Computed values

Compound, Case, Method, Remark, Result
bare C54-phase TiSi₂(001), "Cl atom (bonded to Si, and to Ti of the surface; one of 2 alike) of intact adsorbed SiCl2, θ = 0.64 nm⁻²", r2SCAN on r2SCAN+rVV10 geometries, "the thin slab distorts; the surface is metastable, as it has a lower form; at best metastable, as a reacted form is lower", "Bader effective charge of chlorine in the ground state -0.76 e; Bader charge on Cl in the core-hole state, including the charge of the hole -0.12 e; adsorbate's uptake of Bader electrons in response to core ionisation (overstates the charge transfer) 0.89"
Ir(100)-mediated cleavage of adsorbed cyclo[CH(O)CHCHCHCH] into surface-bound C5H5 and O fragments, -, optB88-vdW//rev-vdW-DF2, not checked against measurements, reaction energy with each species adsorbed separately -0.76 eV
an O vacancy near the interface of amorphous HfO2 on amorphous SiO2 (model 2), "5.4 Å into the amorphous HfO2 from interface 1, total charge 0, reaction: among the atoms of the O vacancy + H2, a step that breaks Hf-H, Hf-H, Hf-H and Hf-O and forms Hf-H, Hf-H, Hf-O, Hf-H and Hf-O", HSE06, one path at one site in one model; a more direct path may be much lower; not checked against measurements, saddle-point energy relative to the neutral site and H₂ at infinite separation -0.34 eV
amorphous indium-zinc oxide (1:2 In:Zn), "H atom (neighbours Zn at 1.64 Å (which has 3 O), Zn at 1.73 Å (3 O); nearest O at 2.58 and 2.68 Å) at an O vacancy with one H 3.9 Å away (charge 0; as H on metal; the missing O was bonded to 1 In and 3 Zn; the metals nearest to the vacant site are In at 1.9 Å, Zn at 1.9 Å, In at 2.4 Å, In at 2.6 Å and Zn at 3.2 Å)", r²SCAN, a learned potential made the glass; it may ionize in a larger cell; this form is never the stable one in HSE06, atomic s spin population ρs in the PAW sphere 0.003 electrons